Q: What does r2SCAN+rVV10 give for AcAgTeSe (R-3m, rhombohedral)?
A: The zz component of the Se electric-field-gradient tensor in its principal axis system is 0.62 ×10²¹ V/m² and the EFG asymmetry parameter η at the Se site is 0.00.

Task: estimate the r2SCAN result for CaCu2ZnAl (Imm2, orthorhombic).
Answer: zz component of the Ca electric-field-gradient tensor in its principal axis system 1.12 ×10²¹ V/m², EFG asymmetry parameter η at the Ca site 0.23, Ca quadrupolar coupling constant CQ (absolute value) 1.11 MHz, highest nuclear quadrupole resonance frequency of calcium 0.236 MHz, zz component of the Zn electric-field-gradient tensor in its principal axis system 3.26 ×10²¹ V/m² and EFG asymmetry parameter η at the Zn site 0.56